First-principles data

amorphous TiSi2O6, one Xe atom, at one cell's bottleneck, in a ring of 2 Ti, 5 Si and 7 O atoms, centred 1.53 Å from the nearest atom of the undisturbed glass, closest contact Xe to Ti 2.74 Å, at the transition state by r2SCAN+rVV10 (remark: a learned potential made the glass; bonds of the glass change) -> Bader charge of Xe 0.14 e, largest displacement of an atom of the glass 1.48 Å, strain energy of the glass 1.91 eV
GeSe2 in the amorphous state, one Xe atom, guest stationary in the most stable position of one cell, its centre 1.84 Å from the nearest atom of the empty glass, nearest guest–host pair Xe–Se at 3.60 Å by r2SCAN+rVV10 (remark: a learned potential made the glass; counted from a lower form of the glass) -> Bader charge of Xe 0.01 e, largest displacement of an atom of the glass 2.22 Å, strain energy of the glass 0.09 eV